Simulation summary

Calculations on a freestanding (001)-oriented ZrO2 thin film 8 cation layers thick, cut from the ferroelectric orthorhombic Pca2_1 phase (polar axis along c, 2 H2O adsorbed on each surface and 1 H⁺ transferred from the positive to the negative surface per 27 Å² cell) with r²SCAN+rVV10 (remark: not checked against measurements) yield a mean cation–O bond length for 3-coordinate O on the negatively polarized surface of 2.11 angstrom, a mean QTAIM charge of O coordinated by 3 cations at the negative-polarization surface of -1.32 e, a mean cation–O bond length for 4-coordinate O on the negatively polarized surface of 2.20 angstrom, a mean QTAIM charge of O coordinated by 4 cations at the negative-polarization surface of -1.35 e, a mean metal–OH distance for OH bonded to 1 metal atom at the negative polar face of 2.16 angstrom and a ⟨q_Bader⟩ for OH coordinated by 1 cation on the negative polar face of -0.70 e.

With r²SCAN+rVV10, we obtain for a freestanding (111)-oriented HfO2 thin film 3 cation layers thick, cut from the ferroelectric orthorhombic Pca2_1 phase (polar axis along c, 4 H2O adsorbed on each surface and 1 H⁺ transferred from the positive to the negative surface per 45 Å² cell) (remark: not checked against measurements) a mean cation–O bond length for 3-coordinate O on the positively polarized surface of 2.12 angstrom, a mean Bader charge of 3-coordinate oxygen at the positively polarised face of -1.31 e, a mean cation–O bond length for 4-coordinate O on the positively polarized surface of 2.17 angstrom, a mean Bader charge of 4-coordinate oxygen at the positively polarised face of -1.33 e, a mean M–(μ_1-OH) distance on the P+ side of 2.10 angstrom and a mean Bader charge on OH bonded to 1 cation at the positive polar face of -0.68 e.

With r²SCAN+rVV10, we obtain for a freestanding (101)-oriented tetragonal Hf0.5Zr0.5O2 (P42/nmc) thin film with a thickness of 5 cation layers (hkl relative to a 3.6 Å × 3.6 Å × 5.2 Å cell, alternating Hf and Zr cation planes, each surface covered with 6 H2O per 45 Å² cell) (remark: not checked against measurements; some molecules are loosely bound and turn easily; sensitive to the arrangement of H) an avg. O bond length (O CN = 3, lower-E_vac side) of 2.08 angstrom, an average Bader charge Q_B of oxygen with 3 neighbouring cations at the face where the vacuum level is lower of -1.29 e, an avg. O bond length (O CN = 4, lower-E_vac side) of 2.24 angstrom, an average Bader charge Q_B of oxygen with 4 neighbouring cations at the face where the vacuum level is lower of -1.33 e, a mean bond distance of OH attached to 1 cation on the side with the lower vacuum level of 2.11 angstrom and an average Bader charge of OH bonded to 1 cation on the surface with the lower vacuum level of -0.69 e.